Computed values

According to transition-state theory on rev-vdW-DF2//r2SCAN+rVV10, the reaction [C4H7O2]* + MoCl5 → Cl* + [C4H7O2]MoCl4 at a full inhibitor layer of butanoic acid (bound by nPrCOOH + NH2* → C4H7O2* + NH3; 4.3 per nm²) on amorphous Si₃N₄ with 4.3×10¹⁴ cm⁻² NH₂ and 4.3×10¹⁴ cm⁻² NH (1.16 nm² periodic slab, gas held at 10 Pa) (remark: not checked against measurements; a structure isn't fully relaxed; from a constrained structure, not a true saddle; its edge-sharing tetrahedra may be unusually reactive; its electronic state is in doubt; one patch of a glass that a learned potential made; other bonds change too; the final products' energy is unknown; the slab has a lower form; with estimated vibrations) has a log10 of net reaction events per site per second at 250 °C, disregarding competing reactions of -38.0, a log10 of net reaction events per site per second at 400 °C, disregarding competing reactions of -30.0 and a log10 of net reaction events per site per second at 550 °C, disregarding competing reactions of -24.9. According to transition-state theory on ωB97M-V//r2SCAN+rVV10, the reaction O-[C2H6ClSi]* + MoO2Cl2 → O-MoOCl2(O[C2H6ClSi])* at a full inhibitor layer of dichlorodimethylsilane (bound by SiMe2Cl2 + H* → SiC2H6Cl* + HCl; 3.6 per nm²), less one molecule per cell, on a-Al₂O₃ with a surface OH coverage of 7.2 per nm² (1.11 nm² periodic slab, gas held at 10 Pa) (remark: not checked against measurements; one patch of a glass that a learned potential made; the product can fall back, so it assumes a further step that takes 1 s; the slab has a lower form; with estimated vibrations) has a log10 of net reaction events per site per second at 250 °C, disregarding competing reactions of -4.3, a log10 of net reaction events per site per second at 400 °C, disregarding competing reactions of -6.2 and a log10 of net reaction events per site per second at 550 °C, disregarding competing reactions of -7.6. According to transition-state theory on rev-vdW-DF2//r2SCAN+rVV10, the reaction MoO2Cl2 → MoOCl2* + O* at a full inhibitor layer of ethanol (bound by EtOH → C2H5O* + ½ H2; 5.7 per nm²), less one molecule per cell, on bare Ru(0001) (1.57 nm² cell, gas at 10 Pa) (remark: not checked against measurements; from a constrained structure, not a true saddle; its electronic state is in doubt; the adsorbed precursor is ionized, so this holds only at about one per cell; the inhibitors move aside, over an unknown barrier; the rate leaves out the wait in a deeper state, so may be far too fast; the top may be a constrained point on the way into the layer; with estimated vibrations) has a log10 of net reaction events per site per second at 250 °C, disregarding competing reactions of 3.5, a log10 of net reaction events per site per second at 400 °C, disregarding competing reactions of 2.6 and a log10 of net reaction events per site per second at 550 °C, disregarding competing reactions of 0.3. At the transition-state theory on rev-vdW-DF2//r2SCAN+rVV10 level, the reaction Mo(cht)(CO)3 → Mo(cht)(CO)2* + CO (Mo(cht)(CO)3 = tricarbonyl(cycloheptatriene)molybdenum) on a-SiO₂ with a surface OH coverage of 4.1 per nm² (1.45 nm² periodic slab, gas held at 10 Pa) (remark: this method missed its lab check on sticking probabilities; one patch of a glass that a learned potential made; the slab has a lower form) shows a log10 of net reaction events per site per second at 150 °C, disregarding competing reactions of -11.7, a log10 of net reaction events per site per second at 250 °C, disregarding competing reactions of -9.7, a log10 of net reaction events per site per second at 350 °C, disregarding competing reactions of -8.4 and a log10 of net reaction events per site per second at 450 °C, disregarding competing reactions of -7.3.